Computed values

DFT-r2SCAN predicts that Ag2ZrSn (P4/mmm) has a DOS at the Fermi level (SOC included) of 0.38 per eV per atom.